Simulation summary

4Hb-TaS2 [P63/mmc], I substituting for S (site 1 of 2), 1 in 24 / DFT-LDA / N(E) within ~0.4 eV of EF 0.551 states/eV per atom
Y6In2NO [Fm-3m], sulfur dopant on a nitrogen site, x_S = 14.3% / r2SCAN meta-GGA / N(E) within ~0.4 eV of EF 0.483 states/eV per atom
Ca3Pd2Ga3Ge [P31m], neutral Ga vacancy, 27-atom cell / HSE12s / N(E) within ~0.4 eV of EF 0.331 states/eV per atom
Rh5Te8 [P-3m1], Se substituting for Te (3-fold site), 1 in 16 / HLE17 / N(E) within ~0.4 eV of EF 0.578 states/eV per atom
Hf4SbAs [Cmcm] / DFT (PBEsol) / N(E) within ~0.4 eV of EF 0.586 states/eV per atom / enthalpy of mixing ΔH_mix from the I4/mmm end members Hf2As and Hf2Sb 33.76 meV atom⁻¹
Ta4Ti3C7 [R3m], hafnium dopant on a titanium site (site 2 of 3), x_Hf = 11.1% / r2SCAN+SOC / N(E) within ~0.4 eV of EF 0.271 states/eV per atom
CrFe8Ga3 [P1], large pair separation / DFT (PBEsol) (remark: doubtful) / N(E) within ~0.4 eV of EF 0.923 states/eV per atom / spin polarization near the Fermi level -1.18 % / total spin moment per cell 29.59 μB / maximum local spin moment 2.157 μB / pair interaction energy (negative = attractive) 0.147 eV
rock-salt HfN [Fm-3m] / DFT (PBEsol) / N(E) within ~0.4 eV of EF 0.294 states/eV per atom